{"formula": "Rb2HfO3 (rubidium hafnium oxide)", "sg": "P2_1/m, monoclinic", "case": "(0 1 1)-oriented surface", "xc": "r2SCAN", "remark": "perhaps lowered by a distortion", "surface energy [J/m^2]": 0.37}
{"formula": "LaPrFeN2", "sg": "Pnma", "case": "(110) surface", "xc": "r2SCAN", "surface energy [J/m^2]": 1.19}